First-principles data

Q: What does PBEsol give for a (112̄0) slab of ordered Ga₀.₅Al₀.₅N (No. 156) (slab thickness = 6.3 Å)?
A: The average nearest-neighbor distance is 1.843 Å, the slab thickness between the outermost nuclei is 4.821 Å and the minimum distance between any two atoms is 1.797 Å.

Q: What does PBEsol give for a film with its surfaces parallel to the (0001) planes of silicon nitride (~7 Å thick, outermost N replaced by As)?
A: The average nearest-neighbor distance is 1.789 Å, the distance between the outermost atomic planes is 8.265 Å and the distance from a substituted site to the nearest host atom in the film is 2.813 Å.

Task: estimate the PBE+D3(BJ) result for a 2D sheet of InPN₂ (No. 156) (1 ML).
Answer: average nearest-neighbor distance 1.812 Å, distance between the outermost atomic planes 3.720 Å and a-axis lattice constant 2.999 Å

Q: What does PBEsol give for a (010) slab of CoNiGeSi (No. 11) (slab thickness = 6.5 Å)?
A: The average nearest-neighbor distance is 2.241 Å, the slab thickness between the outermost nuclei is 4.936 Å and the minimum distance between any two atoms is 2.193 Å.